compound & space group & theory & volume [Å³/atom] \\
\hline
tetragonal EuZn$_{11}$ & I4$_{1}$/amd, tetragonal & r2SCAN meta-GGA & 15.6 \\
monoclinic Hf$_{2}$Zr$_{3}$Fe$_{2}$ & C2/m, monoclinic & r2SCAN meta-GGA & 19.4 \\